DFT results

With r²SCAN with HSE06 band edges, we obtain for Al on Sn's site in Cu6SnWSe8 (F-43m) (in the growth that favours it most) a formation energy with Fermi level in mid gap of -0.12 eV.
With r²SCAN with HSE06 band edges, we obtain for O at the P position in CuAu-ordered GaAs<sub>0.5</sub>P<sub>0.5</sub> (optimal growth conditions for forming the defect) (remark: further charges may be stable) a formation energy with Fermi level in mid gap of 2.44 eV.